Computed values

Calculations on Na4SSe (P4/mmm) (+2% biaxial strain in the (001) plane, other dimensions held) with PET-MAD-S 1.6 (machine-learned potential) yield a lowest optical phonon at the zone centre (negative if imaginary) of 108.8 cm⁻¹.
Calculations on Ta3VC4 (P2_1/m, #11) (+2% (001) biaxial strain, out-of-plane dimension fixed) with DFT-PBEsol yield a density of states within about 0.4 eV of the Fermi level of 0.399 states/eV per atom, an energy relative to the unstrained cell of 19.37 meV/atom and a mean in-plane stress, positive in tension of 14.31 GPa.